* NpPd₂Rb₂Se₄ in C2/m, No. 12: r²SCAN+rVV10 number of electrons in occupied 4p states per Rb atom 6.0, occupied Rb 4p band center relative to the Fermi level -11.47 eV, number of electrons in occupied 4d states per Pd atom 9.2, occupied Pd 4d band center relative to the Fermi level -2.57 eV, number of electrons in occupied 6d states per Np atom 2.4, number of electrons in occupied 5f states per Np atom 4.0
* cubic Ca₂Ge: DFT-r2SCAN number of electrons in occupied 4s states per Ge atom 1.7, occupied Ge 4s band centre relative to the VBM -6.91 eV, number of electrons in occupied 4p states per Ge atom 4.6, occupied Ge 4p band centre relative to the VBM -0.56 eV
* PtCa₂P₂ in C2/m, No. 12: DFT-r2SCAN number of electrons in occupied 5d states per Pt atom 9.1, occupied Pt 5d band center relative to the Fermi level -3.93 eV, number of electrons in occupied 3p states per P atom 4.3, occupied P 3p band center relative to the Fermi level -3.11 eV
* Zn₃CuNi₁₂ in P4/mmm, No. 123: DFT-r2SCAN number of electrons in occupied 3d states per Ni atom 8.9, occupied Ni 3d band center relative to the Fermi level -1.89 eV, number of electrons in occupied 3d states per Cu atom 9.7, occupied Cu 3d band center relative to the Fermi level -3.17 eV, number of electrons in occupied 3d states per Zn atom 10, occupied Zn 3d band center relative to the Fermi level -7.30 eV
* Cu₃Mg₃As₄O₁₆ in P2₁/c, No. 14: r²SCAN+U number of electrons in occupied 2p states per O atom 5.1, occupied O 2p band centre relative to the VBM -2.80 eV
* Rh₄ScLa₂As₃ in P4̄m2, No. 115: DFT-r2SCAN number of electrons in occupied 5d states per La atom 2.1, occupied La 5d band center relative to the Fermi level -2.78 eV, number of electrons in occupied 4f states per La atom 0.2, occupied La 4f band center relative to the Fermi level -1.95 eV, number of electrons in occupied 3d states per Sc atom 1.8, occupied Sc 3d band center relative to the Fermi level -2.54 eV
* MoWFe₂Sr₄O₁₂ in P1̄, No. 2: r²SCAN+U number of electrons in occupied 2p states per O atom 5.1, occupied O 2p band centre relative to the VBM -4.21 eV
* Co₆Sc₁₂Te in Im3̄, No. 204: DFT-r2SCAN number of electrons in occupied 3d states per Sc atom 1.9, occupied Sc 3d band center relative to the Fermi level -1.61 eV, number of electrons in occupied 3d states per Co atom 8.0, occupied Co 3d band center relative to the Fermi level -1.95 eV, number of electrons in occupied 5s states per Te atom 1.7, occupied Te 5s band center relative to the Fermi level -12.95 eV